Calculated properties

r2SCAN+rVV10//rev-vdW-DF2 predicts that the Langmuir–Hinshelwood step RhCl(CO)2* + O* → RhCl(CO)* + CO2* on the (111) surface of Rh precovered with 6.0 O per nm² (1.01 nm² cell) (remark: the same calculation in rev-vdW-DF2 missed its lab check on clean surfaces' barriers; the layer rearranges into a higher form than its reference, and a lower one may exist; the barrier may be too low, as DFT didn't follow the whole path; the slab's lower magnetic state isn't used) has an activation energy relative to the separately adsorbed reactants of 1.36 eV.
RPBE//rev-vdW-DF2 predicts that the reaction Ru(cymene)(tmm)* + O* → Ru(tmm)* + cyclo[C(CH(CH3)2)CH(O)CHC(CH3)CHCH]* on Ru(0001) (cymene: p-cymene, tmm: trimethylenemethane) (remark: the path may rise further; only an estimate, as no saddle converged) has an activation energy relative to the separately adsorbed reactants of 1.77 eV.
r2SCAN+rVV10//rev-vdW-DF2 predicts that the Langmuir–Hinshelwood step cyclo[C(CH2CH3)(O)CCHCHCHCH](a) + O(a) → cyclo[C(CH2CH3)(O)CCCHCHCH](a) + OH(a) over Mo(321) (remark: the same calculation in rev-vdW-DF2 missed its lab check) has an activation energy relative to the separately adsorbed reactants of 1.36 eV.
rev-vdW-DF2 gives the surface reaction CCH2CHCCCH2CHC(ads) + O(ads) → CCHCH2CCCHCHC(ads) + OH(ads) on Ir(111) (remark: this method missed its lab check) an activation energy relative to the separately adsorbed reactants of 1.20 eV.
optB88-vdW//rev-vdW-DF2 predicts that the reaction SiF* + H* → HF* + Si* on Si-terminated IrSi(011) (axes b < a < c) (remark: the same calculation in rev-vdW-DF2 missed its lab check) has an activation energy relative to the separately adsorbed reactants of 1.72 eV.
RPBE//rev-vdW-DF2 predicts that the reaction WCl5* + Si* → WCl4* + SiCl* on W(110) (remark: a lower minimum lies just before the saddle; only an estimate, as no saddle converged) has an activation energy relative to the separately adsorbed reactants of 0.88 eV.
r2SCAN+rVV10//rev-vdW-DF2 predicts that the surface reaction CH3NC(ads) + O(ads) → CH2NC(ads) + OH(ads) on Cu(111) (remark: the same calculation in rev-vdW-DF2 missed its lab check) has an activation energy relative to the separately adsorbed reactants of 0.59 eV.
optB88-vdW//rev-vdW-DF2 predicts that the reaction H2O* + O* → 2 OH* on Si-terminated C54-TiSi2(111) (remark: the same calculation in rev-vdW-DF2 missed its lab check) has an activation energy relative to the separately adsorbed reactants of 0.05 eV.